Simulation summary

formula & space group & functional & result \\
\hline
PbSnO3 & Fd-3m & r²SCAN & number of 6s electrons per lead atom in filled states 1.8; centroid of the occupied Pb 6s PDOS (E_F = 0) -6.13 eV; number of 6p electrons per lead atom in filled states 1.0; centroid of the occupied Pb 6p PDOS (E_F = 0) -2.52 eV; number of 5s electrons per tin atom in filled states 0.6; centroid of the occupied Sn 5s PDOS (E_F = 0) -6.06 eV \\
BaAu4Sn4 & C2/m, monoclinic & r²SCAN & number of 5p electrons per barium atom in filled states 6.0; centroid of the occupied Ba 5p PDOS (E_F = 0) -13.92 eV; number of 5d electrons per gold atom in filled states 9.7; centroid of the occupied Au 5d PDOS (E_F = 0) -4.91 eV; number of 5s electrons per tin atom in filled states 1.7; centroid of the occupied Sn 5s PDOS (E_F = 0) -7.18 eV \\
LaH2I3 & C2/m, monoclinic & r2SCAN+rVV10 & number of 5d electrons per lanthanum atom in filled states 1.7; number of 4f electrons per lanthanum atom in filled states 0.2; band center ε_4f − E_VBM of occupied La states -0.79 eV; number of 1s electrons per hydrogen atom in filled states 1.0; band center ε_1s − E_VBM of occupied H states -4.36 eV; number of 5p electrons per iodine atom in filled states 5.3 \\
Ba2CoF6 & I4/mmm, tetragonal & r2SCAN+U & number of 5p electrons per barium atom in filled states 5.9; band center ε_5p − E_VBM of occupied Ba states -10.67 eV; number of 3d electrons per cobalt atom in filled states 7.2; band center ε_3d − E_VBM of occupied Co states -2.19 eV; number of 2p electrons per fluorine atom in filled states 5.8; band center ε_2p − E_VBM of occupied F states -3.43 eV \\
yaroshevskite (Cu9V4O18Cl2) & - & r2SCAN+U & number of 3d electrons per copper atom in filled states 9.2; band center ε_3d − E_VBM of occupied Cu states -3.74 eV; number of 3d electrons per vanadium atom in filled states 2.9; band center ε_3d − E_VBM of occupied V states -4.07 eV; number of 2p electrons per oxygen atom in filled states 4.9; band center ε_2p − E_VBM of occupied O states -3.41 eV \\
Mn3Cr3V2O16 & P1, triclinic & r2SCAN+U & number of 2p electrons per oxygen atom in filled states 4.8; band center ε_2p − E_VBM of occupied O states -3.66 eV \\
BaAu2In2 & C2/m, monoclinic & r²SCAN & number of 5p electrons per barium atom in filled states 6.0; centroid of the occupied Ba 5p PDOS (E_F = 0) -13.99 eV; number of 5d electrons per gold atom in filled states 9.7; centroid of the occupied Au 5d PDOS (E_F = 0) -4.69 eV; number of 5s electrons per indium atom in filled states 1.4; centroid of the occupied In 5s PDOS (E_F = 0) -5.50 eV \\
FeCo2Al8 & Immm & r²SCAN & number of 3d electrons per iron atom in filled states 7.0; centroid of the occupied Fe 3d PDOS (E_F = 0) -2.24 eV; number of 3d electrons per cobalt atom in filled states 8.1; centroid of the occupied Co 3d PDOS (E_F = 0) -1.98 eV; number of 3p electrons per aluminum atom in filled states 2.2; centroid of the occupied Al 3p PDOS (E_F = 0) -4.47 eV \\